First-principles data

- Cs2AuScI6 (space group P4/mmm): G0W0 with spin-orbit coupling computed E_gap 1.43 eV
- Ba3GeN3H (space group R3m): HSE06 computed E_gap 1.42 eV
- Ca(N3)2 (space group Fddd): r2SCAN computed E_gap 3.89 eV
- LiTl2ScCl6 (space group R-3): HSE06 computed E_gap 5.00 eV
- NbS2Cl2 (space group P-1): r2SCAN+rVV10 computed E_gap 1.75 eV; vs observed: NbS2Cl2 (C2/m): band gap = 1.89 eV (single crystal, 298 K, indirect, optical absorption)
- LiMgCdIn (space group F-43m): PBEsol computed E_gap 0.00 eV
- KBa2NH2 (space group R-3m): r2SCAN+rVV10 computed E_gap 2.00 eV
- AuCd3 (space group P63cm): r2SCAN computed E_gap 0.00 eV
- barium zinc fluoride (space group Cmc21): DD-r2SCANH with spin-orbit coupling computed E_gap 10.30 eV
- cubic potassium borohydride (space group F-43m): HSE06 computed E_gap 7.47 eV
- Ba2LaCl7 (space group C2/c): HSE06 computed E_gap 5.63 eV
- MgBeB2O5 (space group P21/c): r2SCAN computed E_gap 4.68 eV
- AgBiO2 (space group R-3m): HSE06 computed E_gap 1.84 eV
- PdTl6O2 (space group P-31m): HSE06 computed E_gap 0.00 eV
- Hf2Ni3Bi3 (space group Imm2): r2SCAN computed E_gap 0.00 eV
- ordered SnI1.5Br0.5 (space group R-3m): HSE06 computed E_gap 2.24 eV
- Li3TaS4 (space group I-42m): HSE06 computed E_gap 3.81 eV
- copper cadmium germanium sulfide (space group P-42c): HSE06 computed E_gap 1.65 eV; vs observed: Cu2CdGeS4 (orthorhombic, Pmn21): band gap = 2.05 eV
- skutterudite YOs4P12: r2SCAN computed E_gap 0.00 eV; vs observed: band gap = 0 eV (filled skutterudite, a metal, no gap)
- Cs3LaCl6 (space group Fm-3m): HSE06 computed E_gap 6.08 eV
- Hg2CdBr6 (space group C222): r2SCAN+rVV10 computed E_gap 2.01 eV
- CsY3Zn4Te2 (space group P-6m2): r2SCAN computed E_gap 0.00 eV
- rocksalt lanthanum nitride (space group Fm-3m): HSE06 with spin-orbit coupling computed E_gap 0.61 eV
- monoclinic RbTaO3 (space group C2/m): HSE06 computed E_gap 5.18 eV
- Ca2Mn4As3P (space group P-3m1): HSE06 computed E_gap 0.91 eV
- AcPtSn (space group P-62m): r2SCAN computed E_gap 0.00 eV
- NbSe2Cl2 (space group C2/m): HSE06 computed E_gap 1.62 eV
- HfSn2S6 (space group P-31m): HSE06 computed E_gap 1.54 eV
- DySCl (space group Pmmn): r2SCAN+rVV10 (remark: 4f levels left out) computed E_gap 3.16 eV
- MgZrCl6 (space group Fm-3m): HSE06 computed E_gap 4.35 eV
- SrCaPt2P2 (space group P-3m1): r2SCAN+rVV10 computed E_gap 0.00 eV
- Zn4PTe2I (space group I-4): HSE06 computed E_gap 2.48 eV